Migration of the fluorine interstitial in anatase TiO2 (path: the lowest for long-range travel within one plane, charge +1) was studied in DFT (PBEsol) (remark: a rival form or path lies close; not checked against measurements), where its migration volume ΔVm = ∂Em/∂P equals 0.2 Å³, its strain derivative of the migration barrier for biaxial strain in the (001) plane (tensile positive) equals -31 meV/%, its minimum strain derivative of the migration barrier over orientations, uniaxial stress along [100] (tensile strain positive) equals -17 meV/% and its highest change in migration barrier per unit tensile strain over all orientations, uniaxial stress along [100] equals -9 meV/%.

an isolated Mo atom adsorbed on W(110) covered by two pseudomorphic Ag overlayers was studied in r2SCAN+rVV10 (remark: this method missed its lab check on metal adatoms; a lower site may have been missed; the added element's arrangement is assumed), where its Eb of the adatom relative to the free atom (negative = bound) equals -2.061 eV.

MoF6 adsorbed on amorphous HfO2 with a surface F density of 6.7 nm⁻² (1.19 nm² supercell) was studied in rev-vdW-DF2//r2SCAN+rVV10 (remark: not checked against measurements; includes a rearrangement of the surface; one patch of a glass that a learned potential made; the slab has a lower form), where its adsorption energy for molecular (undissociated) adsorption, negative if favorable equals -1.06 eV.

A loss peak (mostly the scissor of NH2 bonded to Si; the higher in wavenumber of 2 such) in the infrared difference spectrum (after less before, reacting groups only, field normal to the surface, 20 cm-1 line width) of the step N-H* + HfCl4 → N-HfCl3* + HCl on α-cristobalite SiO2(101) with a surface NH2 density of 4.9 nm⁻² (cell area 1.6 nm²) was studied in r2SCAN+rVV10 (remark: not checked against measurements; one of several forms of this termination; the product may have lower forms), where its infrared (IR) absorption intensity lost per simulation cell, as for one line of the same height equals 49 km/mol.

Within BEEF-vdW on rescaled rev-vdW-DF2 geometries, the (0001) face of ruthenium with one tungsten atom incorporated substitutionally in its first atomic layer (remark: the same calculation in rev-vdW-DF2 missed its lab check on pure metals) is found to have a substitution energy of W for Ru relative to bulk W and bulk Ru of -0.06 eV and an energy change on moving the impurity to this site from an equivalent site 4.2 Å below the surface of 0.13 eV.

O interstitial in amorphous In-Ga-O (In:Ga = 1:1) (at a site where it rests at charge 0 as a peroxide ion, with O bonded to In at 2.24 Å, In at 2.39 Å, In at 2.63 Å, and O bonded to In at 2.13 Å, In at 2.17 Å, Ga at 2.34 Å, Fermi level at the conduction band minimum, against ½O2) was studied in HISS (remark: a learned potential made the glass; not checked against measurements, and a related check on crystals missed; a single hole may be bound too weakly; one site in one model; a lower form of another sort isn't counted), where its ΔEf (charge -1) equals 0.16 eV.

Within r2SCAN meta-GGA, interstitial Al in diamond cubic Si [Fd-3m] (in its lowest form at each charge) is found to have a charge-state +2 relaxation volume, Fermi level pinned to the valence band edge of 12.2 Å³, a V_rel (q = +2, EF = CBM) of 6.5 Å³, a strain derivative of the defect formation energy, dE_f/dε, for biaxial tension in the (001) plane, q = +2, EF at the VBM of -93 meV/% and a dE_f/dε (uniaxial stress ∥ [110], tensile ε > 0, q = +2, EF = E_VBM) of -44 meV/%.

gaseous Si(OH)3(OEt) (name: ethoxytrihydroxysilane) was studied in ωB97M-V//ωB97X-D3(BJ) (remark: not checked against measurements), where its vertical IP equals 10.65 eV and its adiabatic ionization energy equals 9.69 eV.

Within transition-state theory on rev-vdW-DF2//r2SCAN+rVV10, the reaction SiH4(g) → SiH3* + H* (dissociative adsorption) at the two atoms of one dimer (bare Ge and bare Ge) on clean 2×1 Si(001) with all top-layer sites occupied by germanium (2.36 nm² surface cell) (remark: r2SCAN+rVV10 missed its lab check on barriers) is found to have a log10(rate/s⁻¹) per free site from the gas at 1 Torr, 400 °C of 0.2, a log10(rate/s⁻¹) per free site from the gas at 1 Torr, 600 °C of 0.9, a log10(rate/s⁻¹) per free site from the gas at 1 Torr, 800 °C of 1.4, a log10(rate/s⁻¹) per free site from the gas at 1 Torr, 1000 °C of 1.8, a log10 k (s⁻¹) for barrier crossing from the adsorbed state, 400 °C of 7.2 and a log10 k (s⁻¹) for barrier crossing from the adsorbed state, 600 °C of 8.3.

Within B2GP-PLYP-D3(BJ)//ωB97X-D3(BJ), the gas-phase EI fragmentation GaH2Br + e⁻ → [GaH2]⁺ + Br + 2e⁻ (remark: not checked against measurements) is found to have an Eth (thermochemical, 0 K) of 10.93 eV.

the transition state for the gas-phase ligand-exchange reaction WF6 + SiCl4 → WClF5 + SiCl3F (singlet PES) was studied in ωB97X-D3(BJ), where its imaginary frequency magnitude equals 76 cm⁻¹ and its net Hirshfeld charge on the first reactant moiety equals 0.02 e.

gaseous SiF3(NH2)⁻ (doublet, anion of: aminotrifluorosilane) was studied in ωB97X-D3(BJ) (remark: the ion is at best metastable), where its Hirshfeld charge on Si equals 0.15 e, its least positive fluorine partial atomic charge (Hirshfeld) equals -0.32 e, its maximum Hirshfeld atomic charge q_max(F) equals -0.28 e, its amido ligand charge (Hirshfeld) equals -0.23 e, its Hirshfeld atomic spin population of silicon equals 0.71 and its minimum Hirshfeld spin population on any F atom equals 0.03.

Within DD-r2SCAN, a complex of the hydrogen interstitial and a gallium monovacancy in GaN (overall spin moment 1 μB when the defect charge is -1, 0 μB when it is -2) (remark: such values missed their lab check) is found to have an energy released on relaxing charge state -1 from the equilibrium geometry of charge state -2 to its own of 0.60 eV, a Huang–Rhys factor S for relaxation in charge state -1 from the geometry of charge state -2 of 14, an effective vibrational energy ħΩ of the charge -1 state along the -1/-2 configuration coordinate of 36 meV, an energy released on relaxing charge state -2 from the equilibrium geometry of charge state -1 to its own of 0.69 eV, a Huang–Rhys factor S for relaxation in charge state -2 from the geometry of charge state -1 of 16 and an effective vibrational energy ħΩ of the charge -2 state along the -1/-2 configuration coordinate of 39 meV.

gaseous SnCl2(NMe2)⁺ (singlet, cation of: dichloro(dimethylamido)tin) was studied in ωB97X-D3(BJ), where its Hirshfeld charge on Sn equals 0.84 e, its Hirshfeld charge on each Cl atom equals -0.01 e and its sum of Hirshfeld atomic charges in the dimethylamido ligand equals 0.16 e.

gaseous SbBr (name: antimony monobromide) was studied in ωB97M-V//ωB97X-D3(BJ), where its Sb 5p character of the orbital vacated on vertical ionization equals 85 %, its Br 4p character of the orbital vacated on vertical ionization equals 14 % and its rms radius of the orbital vacated by ionization without geometry relaxation equals 1.8 Å.

A C atom (in C8H10O2Ru; bonded to O and Ru) of reacted tricarbonyl(2,3-dimethylbutadiene)ruthenium (split into C8H10O2Ru (on Mo and O) and CO (on Mo)) on Mo(110) with one threefold-site O atom per two top-layer Mo atoms (2×1 periodicity) (adsorbed at an areal density of 0.89/nm²) was studied in r2SCAN on r2SCAN+rVV10 geometries (remark: other products may be lower), where its Bader atomic charge q(C) in the electronic ground state equals 0.99 e, its QTAIM charge of C in the presence of the core hole, including the hole's charge equals 0.34 e and its adsorbate Bader electron gain in the core-hole state (overstates charge transfer) equals 0.92.

K2Au3 [#71] (structure optimized with r2SCAN, axes chosen so that c > b > a) was studied in r2SCAN + spin-orbit coupling + Boltzmann transport with a constant mean free path (remark: not checked against measurements), where its transverse orbital magnetoresistance Δρ/ρ at Bλ = 100 T nm (averaged over three axes) equals 0.97 %, its transverse orbital magnetoresistance Δρ/ρ at Bλ = 1000 T nm (averaged over three axes) equals 26 %, its three-axis-averaged longitudinal orbital magnetoresistance at Bλ = 100 T·nm equals 0.36 % and its three-axis-averaged longitudinal orbital magnetoresistance at Bλ = 1000 T·nm equals 8.2 %.

Si3Ge (P-4m2) with a substitutional In concentration of 7.5×10²⁰/cm³ (6.25% of Ge lattice sites) (periodically doped ordered alloy, neutral impurities, r2SCAN cell parameters from before doping, excluding SOC) was studied in TASK on r2SCAN geometries (remark: not checked against measurements), where its Fermi energy below the valence band edge for jellium doping of the pure host to the same hole density equals 0.317 eV.

the gas-phase reaction [HfH4]2 → 2 HfH4 was studied in a collision-limit estimate on PBE0-D3(BJ) (remark: not checked against measurements), where its log₁₀ of the upper-bound high-pressure-limit rate coefficient in s⁻¹ at 200 °C equals -3.0, its log₁₀ of the upper-bound high-pressure-limit rate coefficient in s⁻¹ at 300 °C equals 0.3 and its log₁₀ of the upper-bound high-pressure-limit rate coefficient in s⁻¹ at 400 °C equals 2.6.

the electron-impact fragmentation of BFCl2 gas into the cation BCl2⁺ and the atomic anion F⁻ was studied in B2GP-PLYP-D3(BJ)//ωB97X-D3(BJ) (remark: not checked against measurements), where its Eth (thermochemical, 0 K) equals 10.98 eV.

the gas-phase proton-transfer reaction IrCl(CO)3 + CH3OH → Ir(CH3O)(CO)3 + HCl was studied in collision-limit rate theory on ωB97M-V//ωB97X-D3(BJ) (remark: this method missed its lab check on rates; no saddle was found, and the real rate may be far lower), where its log10 P_rxn per collision (upper limit, 100 °C, high-P limit) equals -13.7, its log10 P_rxn per collision (upper limit, 200 °C, high-P limit) equals -11.0, its log10 P_rxn per collision (upper limit, 300 °C, high-P limit) equals -9.2 and its log10 P_rxn per collision (upper limit, 400 °C, high-P limit) equals -7.9.

Within r2SCAN+rVV10, the reaction HfCl4 → HfCl3* + Cl* (with further changes of bonds) on NiSi(010) (bare, space group Pnma, shortest axis b) (1.13 nm² supercell) (remark: not checked against measurements; other bonds change too; the product is barely a minimum; the slab has a lower form) is found to have an adsorbed-product state energy with respect to the isolated reactants of -1.74 eV.

Within LAK on r2SCAN geometries, an O atom (bonded to 3 In and 1 Ga at 2.11 to 2.26 Å) in amorphous In-Ga-Zn-O (In:Ga:Zn = 3:1:2) (pristine, quenched model 2) (remark: such values missed their lab check; a learned potential made the glass; the sign means little, as η is near 1) is found to have a ¹⁷O quadrupolar coupling constant C_Q of -2.27 MHz.

Within optB88-vdW//rev-vdW-DF2, H loss from cyclo[C(CH2CH3)CH2CH2CH2CH]* to the surface, giving cyclo[C(CH2CH3)CH2CH2CHCH]* + H*, on Ni(111) (remark: the same calculation in rev-vdW-DF2 missed its lab check) is found to have an Ea from the adsorbed reactant of 0.39 eV and an apparent activation energy relative to the gas-phase reactant of -0.67 eV.